Relaxed structures from a DFT study of interstitial H near the interface of GeO2 on Ge(111)

They can include metastable forms and reference structures, such as a clean host or a free molecule. Learned potentials proposed many of the starting structures, and made any amorphous part.

A periodic cell (Ge119H5O64, net moment 1 μB), relaxed in r2SCAN:
188
Lattice="12.0419 0 0 -2.007 10.4286 0 0.332 0.7601 27.855" pbc="T T T"
Ge 4.177 0.187 0.819
Ge 6.187 3.668 0.815
Ge 2.095 3.61 0.911
Ge 4.107 7.21 0.869
Ge 11.895 0.279 0.955
Ge -0.004 7.141 0.978
Ge 10.098 3.738 1.129
Ge 8.119 0.224 1.155
Ge 8.178 7.266 1.208
Ge 0.009 9.54 1.49
Ge 4.15 2.511 1.628
Ge 2.096 6.001 1.598
Ge 6.1 6.019 1.617
Ge 0.073 2.554 1.807
Ge 4.075 9.455 1.798
Ge 8.094 2.556 1.854
Ge 10.11 6.021 1.973
Ge 8.067 9.522 2.039
Ge 0.063 9.531 4.049
Ge 4.12 2.537 4.119
Ge 2.081 6.012 4.094
Ge 6.103 6.016 4.118
Ge 4.095 9.495 4.236
Ge 0.093 2.553 4.25
Ge 8.094 2.572 4.289
Ge 10.118 6.015 4.382
Ge 8.11 9.513 4.428
Ge 4.09 4.862 4.941
Ge 2.111 1.381 4.985
Ge 6.087 1.385 5.038
Ge 2.05 8.333 4.951
Ge 10.113 1.429 5.097
Ge 0.12 4.862 5.063
Ge 8.06 4.886 5.093
Ge 6.074 8.301 5.065
Ge 10.159 8.358 5.092
Ge 4.088 4.86 7.414
Ge 2.072 8.328 7.445
Ge 2.107 1.382 7.466
Ge 6.104 1.396 7.489
Ge 10.112 1.422 7.53
Ge 0.113 4.851 7.512
Ge 8.071 4.886 7.543
Ge 6.083 8.308 7.518
Ge 10.133 8.346 7.551
Ge 12.118 0.253 8.309
Ge 2.123 3.697 8.319
Ge 6.051 3.711 8.324
Ge 10.101 3.744 8.318
Ge 4.063 7.146 8.303
Ge 0.093 7.158 8.325
Ge 2.099 10.648 8.278
Ge 6.098 10.643 8.293
Ge 8.094 7.195 8.377
Ge 6.117 10.644 10.746
Ge 2.127 10.651 10.731
Ge 2.143 3.709 10.796
Ge 6.036 3.71 10.788
Ge 10.089 3.752 10.765
Ge 0.096 7.143 10.771
Ge 4.088 7.129 10.776
Ge 10.11 10.701 10.758
Ge 8.075 7.189 10.856
Ge 0.092 9.495 11.421
Ge 8.057 2.548 11.493
Ge 0.083 2.621 11.524
Ge 4.117 9.448 11.527
Ge 10.108 6.052 11.636
Ge 8.122 9.524 11.635
Ge 4.093 2.487 11.709
Ge 2.091 6.012 11.688
Ge 6.058 5.989 11.716
Ge 0.101 9.478 13.813
Ge 8.06 2.568 13.914
Ge 0.099 2.668 13.954
Ge 4.172 9.412 13.965
Ge 10.071 6.045 14.094
Ge 8.15 9.551 14.114
Ge 4.083 2.42 14.231
Ge 6.036 5.932 14.226
Ge 2.063 6.039 14.186
Ge 10.108 1.533 14.638
Ge 1.936 1.286 14.732
Ge 6.192 1.234 14.819
Ge 8.103 4.811 14.836
Ge 2.082 8.448 14.766
Ge 10.203 8.393 14.781
Ge 6.181 8.303 14.875
Ge 0.015 4.937 14.963
Ge 3.969 4.718 15.065
O 10.024 2.177 16.323
H 8.292 4.673 16.341
O 1.365 1.055 16.431
O 6.554 0.572 16.489
O 10.636 8.567 16.538
O 1.89 8.918 16.522
O 6.484 8.372 16.669
O 3.747 4.311 16.808
O 4.022 7.265 17.187
Ge -1.225 10.103 17.338
Ge 0.244 5.272 17.439
O 6.278 5.68 17.61
O 6.424 2.962 17.757
Ge 5.659 7.304 17.768
Ge 2.471 7.838 17.757
Ge 10.233 1.499 17.89
O 1.466 6.463 17.904
Ge 7.012 1.334 17.969
O 9.219 10.497 17.967
O 1.136 3.869 18.11
Ge 2.872 3.848 18.223
O 10.936 5.842 18.417
O 8.647 1.138 18.518
O 3.276 2.185 18.653
Ge 6.806 4.396 18.654
O -0.07 9.969 18.658
O 8.533 4.4 18.829
O 10.956 2.76 18.86
O 8.591 7.194 19.307
O 6.233 0.64 19.373
Ge 9.534 5.708 19.405
O 5.799 7.777 19.447
O 2.737 8.504 19.364
O 3.443 4.879 19.539
Ge 2.437 0.953 19.569
Ge 3.11 10.01 20.104
O 6.144 4.334 20.276
Ge 7.344 7.918 20.281
O 7.608 9.639 20.299
Ge 11.743 2.551 20.399
O 1.056 1.464 20.484
O 1.68 10.794 20.669
Ge 4.51 4.567 20.865
O 0.269 4.041 21.073
O 9.858 5.436 21.091
O 10.425 1.897 21.371
O 0.275 6.754 21.643
Ge 7.872 10.707 21.635
O 4.083 9.69 21.658
O 4.016 3.195 21.835
H 4.932 10.25 21.759
Ge 11.385 5.27 21.927
O 4.563 5.982 21.884
O 7.21 7.174 21.867
O 6.262 10.82 22.382
O 0.077 9.532 22.533
O 9.102 9.909 22.559
Ge 5.889 6.579 22.846
Ge 0.657 7.919 22.858
O 2.407 7.953 23.002
H 8.291 0.692 23.303
O 2.059 1.844 23.343
Ge 3.794 8.9 23.33
Ge 3.396 2.965 23.446
H 11.155 4.939 23.377
O 5.192 7.957 23.691
Ge -0.031 10.625 23.901
O 6.394 5.368 24.02
O 2.809 4.461 24.125
O -0.162 7.489 24.333
Ge 9.085 9.806 24.288
O 3.931 10.247 24.41
O 4.641 2.338 24.52
O 8.729 8.135 24.536
O -1.425 10.353 24.881
O 7.881 10.914 24.89
O 1.259 10.261 25.031
Ge 4.722 0.759 25.29
O 9.948 3.116 25.708
Ge 2.924 5.074 25.762
Ge 6.183 5.457 25.78
O 9.23 5.775 25.84
O 2.151 6.645 25.781
Ge 0.41 6.769 25.809
O -0.142 5.115 25.88
Ge 8.494 7.33 26.052
O 4.517 5.551 26.234
Ge 10.066 1.485 26.332
O 6.786 7.023 26.276
Ge 10.34 4.604 26.565
O 6.834 4.244 26.866
O 5.114 0.892 26.95
O 2.347 3.982 26.985
O 11.613 1.302 27.129
O -0.116 7.804 27.083
O 8.652 1.005 27.227
H 4.422 8.127 27.205
O 8.94 8.399 27.335

A periodic cell (Ge119H5O64, charge -1), relaxed in r2SCAN:
188
Lattice="12.0419 0 0 -2.007 10.4286 0 0.332 0.7601 27.855" pbc="T T T"
Ge 4.19 0.212 0.728
Ge 11.908 0.321 0.947
Ge 6.187 3.67 0.869
Ge 4.108 7.215 0.858
Ge 2.081 3.624 0.973
Ge -0.013 7.165 0.968
Ge 8.145 0.237 1.158
Ge 10.077 3.77 1.153
Ge 8.169 7.289 1.217
Ge 0.018 9.573 1.458
Ge 4.144 2.515 1.638
Ge 2.089 6.029 1.595
Ge 6.098 6.032 1.623
Ge 0.049 2.586 1.838
Ge 4.08 9.479 1.752
Ge 8.098 2.566 1.883
Ge 10.105 6.052 1.983
Ge 8.09 9.546 2.045
Ge 0.084 9.55 4.038
Ge 4.136 2.541 4.126
Ge 2.095 6.034 4.088
Ge 6.113 6.027 4.12
Ge 4.107 9.514 4.207
Ge 0.095 2.572 4.269
Ge 8.109 2.587 4.311
Ge 10.132 6.04 4.388
Ge 8.127 9.531 4.433
Ge 4.095 4.875 4.944
Ge 2.066 8.355 4.949
Ge 2.118 1.401 4.992
Ge 6.1 1.397 5.049
Ge 10.124 1.447 5.118
Ge 0.135 4.888 5.066
Ge 8.071 4.909 5.101
Ge 6.083 8.314 5.056
Ge 10.175 8.385 5.099
Ge 4.106 4.883 7.414
Ge 2.098 8.357 7.441
Ge 2.128 1.41 7.469
Ge 6.125 1.416 7.494
Ge 10.14 1.449 7.541
Ge 0.143 4.885 7.507
Ge 8.094 4.91 7.547
Ge 6.106 8.331 7.509
Ge 10.167 8.374 7.558
Ge 4.124 0.246 8.28
Ge 8.133 0.236 8.279
Ge 0.103 0.28 8.32
Ge 2.142 3.725 8.328
Ge 6.07 3.736 8.32
Ge 10.136 3.781 8.306
Ge 0.125 7.188 8.337
Ge 4.085 7.175 8.307
Ge 8.12 7.222 8.38
Ge 10.142 3.794 10.741
Ge 2.154 10.686 10.724
Ge 6.159 10.675 10.716
Ge 12.157 0.296 10.763
Ge 2.17 3.746 10.802
Ge 6.07 3.739 10.777
Ge 0.144 7.176 10.784
Ge 4.112 7.175 10.783
Ge 8.122 7.217 10.864
Ge 8.114 2.585 11.429
Ge 0.13 9.528 11.448
Ge 0.109 2.643 11.529
Ge 4.155 9.513 11.522
Ge 8.15 9.562 11.642
Ge 4.116 2.517 11.701
Ge 2.128 6.044 11.727
Ge 6.084 6.027 11.699
Ge 10.159 6.082 11.659
Ge 8.124 2.609 13.824
Ge 0.138 9.503 13.842
Ge 0.112 2.66 13.96
Ge 4.22 9.517 13.954
Ge 10.15 6.048 14.133
Ge 8.175 9.572 14.124
Ge 4.097 2.466 14.219
Ge 6.08 5.958 14.204
Ge 2.082 6.088 14.246
Ge 10.114 1.552 14.691
Ge 1.952 1.304 14.756
Ge 6.251 1.377 14.796
Ge 8.146 4.828 14.775
Ge 6.181 8.334 14.831
Ge 10.232 8.413 14.79
Ge 2.158 8.524 14.752
Ge 0.071 4.882 15.024
Ge 4.008 4.761 15.053
H 8.328 4.592 16.262
O 1.272 1.087 16.404
O 9.997 2.189 16.356
O 6.859 1.155 16.45
O 10.601 8.615 16.534
O 2.217 9.143 16.454
O 6.324 8.438 16.606
O 3.833 4.167 16.726
O 1.255 6.78 17.19
O 3.958 7.069 17.181
O 6.362 5.686 17.357
Ge -1.283 10.142 17.369
Ge 0.393 5.272 17.485
Ge 5.621 7.25 17.696
Ge 2.484 7.897 17.663
Ge 10.234 1.584 17.968
O 9.155 10.524 17.957
Ge 7.016 1.474 18.148
Ge 3.177 3.823 18.3
O 1.493 4.272 18.434
O 8.739 4.438 18.418
O 3.263 2.089 18.498
O 6.325 3.042 18.526
O 11.187 5.875 18.539
O -0.067 9.958 18.609
O 8.668 1.302 18.68
Ge 6.999 4.663 18.66
O 11.22 2.785 18.794
O 4.135 10.627 18.931
Ge 9.652 5.657 19.309
O 8.745 7.146 19.282
O 5.764 7.794 19.32
O 2.536 8.367 19.328
Ge 2.523 0.902 19.55
O 4.112 4.656 19.514
Ge 3.171 9.808 20.109
O 6.794 5.493 20.16
Ge 7.268 7.463 20.245
O 7.655 9.254 20.273
Ge 11.793 2.417 20.431
O 1.175 1.42 20.497
O 1.797 10.774 20.599
O 9.865 5.195 20.978
O 10.402 1.583 21.062
Ge 4.721 4.224 21.117
H 5.937 3.34 21.214
O 0.231 3.828 21.319
O 4.065 9.4 21.535
Ge 7.879 10.39 21.518
O 0.222 6.643 21.67
O 3.405 3.216 21.814
Ge 11.315 5.16 21.951
O 7.155 7.28 22.014
O 4.636 5.687 22.077
O 6.431 10.609 22.485
O 0.145 9.456 22.593
O 9.224 9.88 22.552
Ge 5.887 6.544 22.933
Ge 0.683 7.81 22.868
O 2.389 7.824 23.174
Ge 3.798 8.865 23.177
H 8.617 0.741 23.251
H 10.958 4.953 23.399
O 1.749 1.699 23.548
Ge 3.05 2.866 23.462
O 5.063 7.836 23.791
Ge -0.144 10.448 24.013
O 2.532 4.353 24.243
O 6.502 5.387 24.151
Ge 8.989 9.744 24.247
O -0.178 7.377 24.339
O 3.804 10.211 24.31
O 4.421 2.272 24.422
O 8.36 8.159 24.566
O 7.947 11.012 24.857
O 10.542 9.984 24.986
Ge 4.628 0.705 25.201
O 1.137 10.217 25.193
O 9.873 3.16 25.775
Ge 2.843 4.992 25.82
Ge 0.403 6.754 25.839
Ge 6.145 5.401 25.854
O 9.234 5.859 25.869
O -0.158 5.104 25.994
O 2.137 6.59 25.963
Ge 8.366 7.348 26.085
Ge 10.097 1.514 26.32
O 4.473 5.354 26.285
O 6.714 6.936 26.5
Ge 10.288 4.652 26.598
O 5.079 0.946 26.87
O 6.845 4.207 26.951
O 11.649 1.382 27.132
O 2.286 3.929 27.092
O -0.147 7.811 27.099
O 8.719 0.968 27.247
H 4.412 8.104 27.194
O 8.878 8.424 27.349

A periodic cell (Ge119H5O64, charge +1), relaxed in r2SCAN:
188
Lattice="12.0419 0 0 -2.007 10.4286 0 0.332 0.7601 27.855" pbc="T T T"
Ge 4.238 0.197 0.844
Ge 6.22 3.67 0.809
Ge 2.13 3.597 0.95
Ge 4.135 7.207 0.868
Ge 11.957 0.283 0.994
Ge 0.016 7.132 0.976
Ge 10.126 3.74 1.133
Ge 8.168 0.221 1.182
Ge 8.207 7.265 1.183
Ge 0.056 9.536 1.489
Ge 2.12 6.001 1.596
Ge 6.129 6.02 1.608
Ge 4.19 2.516 1.654
Ge 0.095 2.562 1.832
Ge 4.123 9.449 1.813
Ge 8.121 2.56 1.857
Ge 10.128 6.022 1.977
Ge 8.115 9.514 2.045
Ge 4.154 2.53 4.142
Ge 2.104 6.008 4.098
Ge 6.129 6.007 4.115
Ge 0.099 9.52 4.061
Ge 0.115 2.554 4.268
Ge 8.118 2.574 4.293
Ge 4.124 9.49 4.251
Ge 10.139 6.014 4.388
Ge 8.137 9.502 4.433
Ge 4.108 4.858 4.946
Ge 2.13 1.378 4.994
Ge 2.077 8.329 4.965
Ge 6.117 1.383 5.056
Ge 10.13 1.425 5.1
Ge 0.139 4.864 5.073
Ge 8.079 4.886 5.101
Ge 6.098 8.292 5.067
Ge 10.18 8.359 5.104
Ge 4.099 4.857 7.417
Ge 2.118 1.383 7.474
Ge 6.121 1.399 7.504
Ge 10.123 1.423 7.531
Ge 0.125 4.854 7.519
Ge 2.089 8.332 7.453
Ge 6.098 8.314 7.514
Ge 8.082 4.885 7.551
Ge 10.152 8.353 7.563
Ge 4.116 0.228 8.281
Ge 12.125 0.26 8.322
Ge 2.129 3.698 8.326
Ge 6.058 3.715 8.331
Ge 10.112 3.744 8.316
Ge 4.081 7.148 8.291
Ge 0.108 7.163 8.328
Ge 6.113 10.646 8.301
Ge 8.1 7.199 8.37
Ge 2.127 10.666 10.731
Ge 2.135 3.711 10.804
Ge 6.035 3.714 10.793
Ge 10.093 3.752 10.758
Ge 4.098 7.139 10.756
Ge 0.1 7.157 10.768
Ge 8.075 7.196 10.844
Ge 6.121 10.653 10.753
Ge 10.106 10.708 10.774
Ge 0.093 9.509 11.422
Ge 8.056 2.563 11.496
Ge 4.112 9.457 11.514
Ge 0.072 2.626 11.554
Ge 10.102 6.061 11.606
Ge 4.083 2.498 11.721
Ge 2.102 6.03 11.661
Ge 6.055 6 11.711
Ge 8.112 9.524 11.655
Ge 0.094 9.487 13.811
Ge 8.058 2.586 13.914
Ge 4.158 9.429 13.946
Ge 0.078 2.679 13.997
Ge 10.068 6.057 14.055
Ge 8.127 9.536 14.147
Ge 6.044 5.933 14.23
Ge 2.089 6.07 14.152
Ge 4.072 2.412 14.254
Ge 10.078 1.518 14.653
Ge 6.193 1.249 14.81
Ge 1.912 1.284 14.752
Ge 8.115 4.827 14.848
Ge 10.2 8.388 14.769
Ge 2.079 8.472 14.776
Ge 0.033 4.997 14.898
Ge 6.125 8.297 14.892
Ge 3.962 4.725 15.048
O 9.863 2.056 16.347
O 1.287 1.025 16.427
H 8.31 4.731 16.355
O 6.545 0.586 16.461
O -1.346 8.517 16.515
O 1.903 8.985 16.509
O 6.279 8.355 16.691
O 3.743 4.399 16.814
Ge 0.161 5.461 17.326
Ge -1.265 10.055 17.329
O 3.826 7.183 17.435
O 6.687 3.025 17.63
O 6.2 5.701 17.745
Ge 10.155 1.356 17.897
Ge 5.512 7.309 17.851
Ge 2.317 7.97 17.868
O 9.139 10.349 17.887
Ge 6.999 1.334 17.956
O 1.045 4.057 17.981
O 10.582 5.686 17.963
O 1.089 6.77 18.065
Ge 2.76 3.921 18.153
O 3.097 2.238 18.5
O 8.588 0.966 18.558
Ge 6.814 4.384 18.698
O -0.138 9.994 18.688
O 10.95 2.624 18.786
O 8.469 7.341 19.09
O 8.45 4.52 19.245
O 5.983 0.834 19.265
Ge 9.495 5.926 19.288
O 2.501 8.744 19.423
Ge 2.326 1.035 19.512
O 5.714 7.899 19.484
O 3.235 4.845 19.602
O 5.937 4.01 20.182
Ge 7.308 7.962 20.244
Ge 3.063 10.175 20.222
Ge 11.618 2.544 20.386
O 1.015 1.561 20.508
O 7.637 9.642 20.464
O 3.652 0.745 20.665
Ge 4.421 4.531 20.804
O 0.11 4.105 20.901
O 10.157 6.13 20.87
O 10.333 1.912 21.382
H 3.863 2.158 21.363
O 7.23 6.883 21.643
O 0.717 6.639 21.733
O 3.908 9.849 21.69
Ge -0.582 5.437 21.801
Ge 7.88 10.711 21.81
O 3.887 3.065 21.851
O 4.551 5.79 21.966
O 0.431 9.463 22.595
O 9.293 10.042 22.608
O 6.414 10.755 22.743
Ge 5.946 6.521 22.776
Ge 0.996 7.832 22.949
H 11.004 5.065 23.188
Ge 4.003 9.021 23.222
O 2.686 7.88 23.34
O 2.084 1.703 23.456
O 5.416 8.028 23.459
Ge 3.371 2.842 23.622
H 6.612 10.992 23.663
O 6.444 5.356 24.005
Ge 0.12 10.458 24.005
O 2.839 4.384 24.18
O -0.021 7.439 24.323
Ge 9.219 9.754 24.311
O 4.747 2.252 24.496
O 8.764 8.093 24.491
O 4.114 10.18 24.535
O -1.266 10.123 24.971
O 8.04 10.849 24.982
O 1.382 10.24 25.195
Ge 2.884 11.114 25.342
O 9.98 3.078 25.745
Ge 2.966 5.042 25.819
Ge 6.232 5.445 25.759
O 9.255 5.751 25.843
Ge 0.441 6.726 25.835
O -0.115 5.073 25.888
O 2.178 6.587 25.92
Ge 8.523 7.315 26.023
O 4.568 5.524 26.222
O 6.818 7.013 26.264
Ge 10.157 1.46 26.384
Ge 10.363 4.583 26.569
O 6.873 4.24 26.869
O 5.22 0.986 27.001
O 2.419 3.925 27.032
O -0.13 7.758 27.097
O 11.716 1.316 27.163
H 4.443 8.134 27.207
O 8.733 0.972 27.263
O 8.965 8.386 27.312

A periodic cell (Ge119H5O64, charge +1), relaxed in r2SCAN:
188
Lattice="12.0419 0 0 -2.007 10.4286 0 0.332 0.7601 27.855" pbc="T T T"
Ge 4.239 0.214 0.837
Ge 6.215 3.683 0.797
Ge 2.127 3.608 0.947
Ge 4.13 7.217 0.864
Ge 11.953 0.297 0.992
Ge 0.011 7.142 0.974
Ge 10.12 3.751 1.13
Ge 8.162 0.23 1.18
Ge 8.201 7.276 1.178
Ge 0.054 9.549 1.478
Ge 2.115 6.011 1.591
Ge 6.124 6.03 1.601
Ge 4.187 2.53 1.652
Ge 0.091 2.575 1.829
Ge 8.115 2.571 1.85
Ge 4.117 9.458 1.81
Ge 10.122 6.033 1.975
Ge 8.111 9.523 2.041
Ge 4.151 2.538 4.138
Ge 2.1 6.015 4.093
Ge 6.124 6.013 4.11
Ge 0.096 9.527 4.052
Ge 4.12 9.495 4.248
Ge 0.11 2.561 4.265
Ge 8.113 2.58 4.287
Ge 10.134 6.021 4.385
Ge 8.133 9.508 4.428
Ge 4.103 4.865 4.944
Ge 2.127 1.385 4.988
Ge 2.072 8.335 4.961
Ge 6.113 1.388 5.052
Ge 10.126 1.43 5.095
Ge 0.135 4.871 5.069
Ge 8.075 4.891 5.097
Ge 6.094 8.297 5.062
Ge 10.178 8.366 5.098
Ge 4.094 4.861 7.414
Ge 2.085 8.336 7.449
Ge 2.115 1.387 7.468
Ge 6.117 1.401 7.499
Ge 10.119 1.425 7.526
Ge 0.121 4.858 7.514
Ge 8.078 4.887 7.546
Ge 6.094 8.316 7.51
Ge 10.149 8.356 7.558
Ge 4.113 0.231 8.278
Ge 12.122 0.264 8.316
Ge 2.124 3.7 8.323
Ge 6.053 3.717 8.325
Ge 10.11 3.745 8.31
Ge 0.105 7.165 8.324
Ge 4.076 7.152 8.29
Ge 6.109 10.648 8.296
Ge 8.098 7.2 8.364
Ge 2.125 10.666 10.728
Ge 6.117 10.652 10.748
Ge 2.129 3.71 10.803
Ge 6.03 3.714 10.786
Ge 10.091 3.749 10.752
Ge 4.093 7.14 10.756
Ge 0.097 7.157 10.765
Ge 8.074 7.194 10.838
Ge 10.104 10.708 10.767
Ge 0.091 9.51 11.418
Ge 8.052 2.562 11.486
Ge 4.11 9.458 11.516
Ge 0.066 2.622 11.557
Ge 10.1 6.055 11.602
Ge 8.111 9.522 11.643
Ge 4.078 2.497 11.718
Ge 2.097 6.028 11.66
Ge 6.053 6 11.702
Ge 0.091 9.485 13.807
Ge 8.053 2.585 13.902
Ge 0.069 2.671 14.003
Ge 4.158 9.427 13.952
Ge 10.067 6.042 14.052
Ge 8.126 9.529 14.13
Ge 6.043 5.931 14.218
Ge 2.084 6.063 14.152
Ge 4.068 2.413 14.252
Ge 10.065 1.507 14.649
Ge 10.197 8.374 14.75
Ge 1.909 1.28 14.753
Ge 6.191 1.252 14.807
Ge 8.108 4.822 14.847
Ge 2.075 8.467 14.769
Ge 0.03 4.984 14.909
Ge 6.131 8.291 14.885
Ge 3.966 4.728 15.043
O 9.808 2.02 16.346
O 1.295 1.011 16.437
H 8.29 4.724 16.356
O 6.548 0.613 16.469
O -1.347 8.492 16.502
O 1.898 8.97 16.51
O 6.32 8.349 16.679
O 3.766 4.423 16.812
Ge 0.175 5.42 17.343
Ge -1.288 10.031 17.304
O 3.871 7.212 17.426
O 6.683 3.054 17.681
O 6.226 5.72 17.81
Ge 2.338 7.939 17.845
Ge 10.141 1.333 17.894
Ge 5.554 7.331 17.865
O 9.115 10.32 17.854
Ge 7.006 1.364 17.958
O 1.088 4.025 17.986
O 10.615 5.684 18.007
O 1.137 6.722 18.055
Ge 2.811 3.95 18.172
O 3.151 2.243 18.488
O 8.579 0.972 18.588
O -0.167 9.994 18.681
O 10.975 2.598 18.75
Ge 6.821 4.4 18.775
O 8.479 7.354 19.091
O 5.958 0.836 19.249
O 8.476 4.528 19.274
Ge 9.507 5.943 19.315
Ge 2.273 1.073 19.42
O 2.475 8.72 19.415
O 5.743 8.002 19.471
O 3.311 4.851 19.602
Ge 7.336 8.007 20.248
Ge 3.16 10.088 20.189
O 5.966 4.02 20.253
Ge 11.622 2.588 20.36
O 1.038 1.614 20.486
O 7.716 9.68 20.459
O 3.634 0.656 20.607
O 0.095 4.168 20.824
Ge 4.417 4.477 20.889
O 10.159 6.18 20.899
H 3.842 1.506 21.095
O 10.362 1.952 21.378
O 0.726 6.682 21.734
O 7.244 6.942 21.651
O 3.898 9.867 21.714
O 3.881 3.068 21.844
Ge -0.563 5.472 21.797
Ge 7.923 10.747 21.815
O 4.565 5.865 21.917
O 0.451 9.496 22.627
O 9.332 10.093 22.626
O 6.438 10.783 22.716
Ge 5.944 6.552 22.765
Ge 0.999 7.86 22.972
H 11.057 5.047 23.18
Ge 4.007 9.035 23.262
O 2.691 7.898 23.364
O 2.098 1.732 23.468
Ge 3.395 2.892 23.543
O 5.429 8.06 23.473
H 6.615 11.015 23.642
O 6.44 5.38 23.991
Ge 0.133 10.505 24.033
O 2.819 4.405 24.179
O -0.021 7.436 24.329
Ge 9.237 9.778 24.326
O 4.732 2.304 24.507
O 8.77 8.119 24.487
O 4.116 10.233 24.53
O -1.25 10.134 24.996
O 8.042 10.866 24.981
O 1.398 10.265 25.216
Ge 4.889 0.747 25.34
O 9.959 3.092 25.747
Ge 6.224 5.459 25.747
Ge 2.963 5.038 25.812
O 9.255 5.77 25.832
Ge 0.442 6.725 25.843
O -0.121 5.074 25.89
O 2.176 6.587 25.945
Ge 8.519 7.331 26.013
O 4.565 5.53 26.224
O 6.814 7.027 26.253
Ge 10.145 1.474 26.385
Ge 10.352 4.597 26.566
O 6.877 4.26 26.86
O 5.237 1.019 27.004
O 2.419 3.929 27.038
O -0.142 7.756 27.1
O 11.704 1.336 27.165
H 4.438 8.144 27.203
O 8.725 0.975 27.262
O 8.958 8.398 27.308

A periodic cell (Ge119H5O64, charge +1), relaxed in r2SCAN:
188
Lattice="12.0419 0 0 -2.007 10.4286 0 0.332 0.7601 27.855" pbc="T T T"
Ge 4.164 0.192 0.84
Ge 6.178 3.677 0.826
Ge 2.084 3.623 0.93
Ge 4.098 7.216 0.877
Ge 11.881 0.289 0.967
Ge -0.017 7.147 0.98
Ge 10.088 3.748 1.136
Ge 8.112 0.232 1.171
Ge 8.167 7.271 1.217
Ge -0.012 9.546 1.497
Ge 4.14 2.522 1.635
Ge 2.084 6.015 1.607
Ge 6.089 6.025 1.623
Ge 0.059 2.565 1.816
Ge 4.069 9.461 1.808
Ge 8.085 2.567 1.861
Ge 10.099 6.027 1.982
Ge 8.056 9.526 2.051
Ge 4.123 2.528 4.129
Ge 2.08 6.008 4.106
Ge 6.103 6.007 4.125
Ge 0.063 9.52 4.066
Ge 4.094 9.491 4.25
Ge 0.09 2.548 4.258
Ge 8.094 2.573 4.297
Ge 10.12 6.011 4.391
Ge 8.104 9.507 4.439
Ge 4.086 4.854 4.948
Ge 2.106 1.378 4.994
Ge 2.048 8.328 4.966
Ge 6.089 1.384 5.052
Ge 10.108 1.427 5.107
Ge 0.117 4.857 5.074
Ge 8.059 4.885 5.104
Ge 6.068 8.29 5.075
Ge 10.15 8.356 5.105
Ge 4.093 4.849 7.419
Ge 2.112 1.376 7.474
Ge 6.108 1.392 7.502
Ge 10.115 1.417 7.538
Ge 0.117 4.843 7.52
Ge 2.076 8.322 7.456
Ge 6.085 8.303 7.526
Ge 8.074 4.878 7.553
Ge 10.139 8.342 7.564
Ge 12.122 0.25 8.316
Ge 2.126 3.69 8.324
Ge 6.054 3.706 8.333
Ge 10.104 3.739 8.324
Ge 4.067 7.137 8.305
Ge 0.098 7.15 8.332
Ge 2.103 10.644 8.285
Ge 6.103 10.638 8.298
Ge 8.093 7.188 8.382
Ge 2.137 10.645 10.736
Ge 6.124 10.635 10.749
Ge 2.15 3.699 10.798
Ge 6.048 3.701 10.796
Ge 10.099 3.74 10.768
Ge 0.106 7.136 10.775
Ge 4.095 7.12 10.776
Ge 10.121 10.692 10.764
Ge 8.086 7.179 10.861
Ge 0.103 9.489 11.428
Ge 8.066 2.539 11.498
Ge 0.089 2.611 11.529
Ge 4.124 9.439 11.532
Ge 10.117 6.043 11.639
Ge 8.127 9.518 11.641
Ge 4.098 2.479 11.714
Ge 2.098 6.004 11.689
Ge 6.062 5.986 11.719
Ge 0.117 9.461 13.818
Ge 8.079 2.552 13.917
Ge 0.117 2.647 13.962
Ge 4.189 9.393 13.972
Ge 10.092 6.028 14.101
Ge 8.166 9.532 14.124
Ge 4.104 2.397 14.24
Ge 6.059 5.916 14.236
Ge 2.08 6.024 14.191
Ge 10.123 1.514 14.642
Ge 1.954 1.267 14.738
Ge 6.214 1.217 14.822
Ge 8.123 4.793 14.842
Ge 2.097 8.433 14.773
Ge 10.22 8.377 14.786
Ge 6.194 8.286 14.887
Ge 0.034 4.917 14.964
Ge 3.985 4.7 15.057
O 10.03 2.157 16.32
H 8.314 4.654 16.346
O 1.373 1.041 16.428
O 6.589 0.561 16.484
O 10.658 8.553 16.537
O 1.909 8.909 16.522
O 6.494 8.351 16.676
O 3.768 4.313 16.798
O 4.031 7.253 17.193
Ge -1.213 10.089 17.341
Ge 0.26 5.254 17.43
O 6.286 5.66 17.614
O 6.427 2.943 17.765
Ge 5.668 7.283 17.779
Ge 2.481 7.828 17.765
Ge 10.247 1.484 17.892
O 1.46 6.462 17.89
Ge 7.029 1.32 17.975
O 9.226 10.476 17.953
O 1.161 3.858 18.09
Ge 2.897 3.838 18.215
O 10.924 5.812 18.365
O 8.663 1.132 18.526
O 3.293 2.172 18.634
Ge 6.811 4.378 18.664
O -0.055 9.96 18.655
O 10.986 2.747 18.845
O 8.539 4.377 18.832
O 8.595 7.172 19.298
O 6.251 0.601 19.363
Ge 9.543 5.69 19.391
O 2.737 8.486 19.375
O 3.462 4.866 19.532
O 5.809 7.76 19.455
Ge 2.453 0.947 19.563
Ge 3.119 9.994 20.11
O 6.149 4.316 20.285
Ge 7.358 7.899 20.285
O 7.628 9.62 20.298
Ge 11.759 2.544 20.394
O 1.075 1.461 20.479
O 1.693 10.793 20.666
Ge 4.515 4.559 20.874
O 0.287 4.039 21.057
O 9.884 5.435 21.073
O 10.436 1.888 21.355
O 0.294 6.752 21.646
Ge 7.879 10.7 21.626
O 4.081 9.694 21.673
O 4.009 3.195 21.849
H 4.937 10.247 21.767
Ge -0.637 5.266 21.918
O 4.568 5.978 21.887
O 7.22 7.159 21.872
O 6.265 10.821 22.365
O 0.085 9.532 22.543
O 9.101 9.913 22.568
Ge 5.891 6.58 22.85
Ge 0.663 7.918 22.866
O 2.412 7.95 23.028
H 8.287 0.721 23.276
Ge 3.797 8.903 23.344
O 2.054 1.842 23.358
H 11.169 4.927 23.366
Ge 3.391 2.962 23.461
O 5.2 7.964 23.691
Ge -0.038 10.621 23.912
O 6.386 5.375 24.038
O 2.804 4.456 24.146
O -0.167 7.485 24.336
Ge 9.075 9.81 24.296
O 3.924 10.241 24.439
O 4.632 2.333 24.542
O 8.709 8.141 24.548
O -1.433 10.346 24.892
O 7.874 10.92 24.902
O 1.245 10.256 25.051
Ge 4.708 0.752 25.306
O 9.928 3.119 25.732
Ge 2.916 5.076 25.778
Ge 6.171 5.465 25.794
O 2.143 6.646 25.802
Ge 0.402 6.771 25.814
O -0.152 5.118 25.896
O 9.217 5.781 25.858
Ge 8.48 7.337 26.063
Ge 10.055 1.486 26.344
O 4.508 5.546 26.263
O 6.774 7.027 26.302
Ge 10.329 4.612 26.574
O 6.825 4.252 26.885
O 5.083 0.889 26.975
O 2.332 3.995 27.011
O 11.601 1.305 27.145
O -0.128 7.806 27.091
O 8.646 0.998 27.246
H 4.41 8.134 27.215
O 8.931 8.403 27.35
